r2SCAN+rVV10 gives Cs2GeO2Se in Pbcm a net spin moment of 0.00 μB per atom.
r²SCAN predicts that Pt6Cu5Ge in Cmmm has a net spin moment of 0.00 μB per atom.
r²SCAN predicts that indium nitride in F-43m has a net spin moment of 0.00 μB per atom.
r²SCAN predicts that L12 Cu3Al has a net spin moment of 0.00 μB per atom.
r²SCAN predicts that Mg3Al in Pm-3m has a net spin moment of 0.00 μB per atom.
r²SCAN predicts that calcite-type gallium borate has a net spin moment of 0.00 μB per atom.
r2SCAN+rVV10 predicts that Cu2GeTe3 in Imm2 has a net spin moment of 0.00 μB per atom.
r²SCAN gives Ba2Cu2O3 in C2/m a net spin moment of 0.00 μB per atom.
r²SCAN predicts that Fe3Pd4 in I4/mmm has a net spin moment of 1.55 μB per atom.
r²SCAN gives iron trigallide in P42/mnm a net spin moment of 0.00 μB per atom.
r²SCAN predicts that Ta4AlC3 in P63/mmc has a net spin moment of 0.00 μB per atom.
r²SCAN predicts that Ti3TaC4 in Pm-3m has a net spin moment of 0.00 μB per atom.
r²SCAN predicts that Ba3GaO5 in I4/mcm has a net spin moment of 0.11 μB per atom.
r²SCAN gives Ca2Nb2O7 in Fd-3m a net spin moment of 0.00 μB per atom.
r²SCAN gives titanium arsenide in P63/mmc a net spin moment of 0.00 μB per atom.
r²SCAN predicts that ordered CdTe0.25S0.75 in I-42m has a net spin moment of 0.00 μB per atom.
r²SCAN predicts that Y2N in R-3m has a net spin moment of 0.00 μB per atom.
r²SCAN gives Y4TaN5 in I4 a net spin moment of 0.00 μB per atom.
r²SCAN predicts that Na2Cd3F8 in R-3m has a net spin moment of 0.00 μB per atom.
r2SCAN+rVV10 predicts that V3Mo3Ge2 in R32 has a net spin moment of 0.00 μB per atom.
r²SCAN gives Li2ThPt2 in R-3m a net spin moment of 0.00 μB per atom.
r²SCAN predicts that Hf5Ga2C3 in R-3m has a net spin moment of 0.00 μB per atom.
r²SCAN predicts that Ti2Ni2Si3 in Cmcm has a net spin moment of 0.00 μB per atom.
r²SCAN gives L10 CuAu in P4/mmm a net spin moment of 0.00 μB per atom.